When B1 Cu1 Hg2 Se4 [I$\bar{4}$2m] is calculated with r2SCAN+rVV10, the A({001})/A$_{total}$ from the Wulff construction is 0.0 %.

When γ-Fe$_2$SiO$_4$ [Fd$\bar{3}$m] is calculated with r2SCAN+U, the density is 4.82 g/cm^3 and the formation energy with respect to competing phases is 16 meV/atom. When it is measured, the density is 4.848 g/cm³ (γ, 298 K).

We ran the study of doping limits (r2SCAN, against HSE06's band edges) on h-YInO$_3$ and found that its n-type doping limit below the conduction band minimum is -0.87 eV and its p-type doping limit above the VBM is 0.94 eV.

When Cu4 O32 Se1 W7 Y4 [P1] is calculated with HSE06, the density is 7.02 g/cm^3 and the formation energy with respect to competing phases is 80 meV/atom.

We ran r2SCAN on the (111) face of In1 Si2 Y6 [Immm] and found that its surface energy per unit area is 1.1 J m⁻².

We ran r2SCAN on B4 Mo2 Ti3 W1 [Amm2] and found that its bulk elastic modulus is 259 GPa.

When Ni4GeSi3 [P21/m] is calculated with r2SCAN, the modulus of rigidity (G) is 85 GPa and the E is 220 GPa.

We ran G0W0 from r2SCAN on Br2 Cl1 Rb3 [I4/mmm] and found that its quasi-particle gap from single-shot GW is 7.55 eV.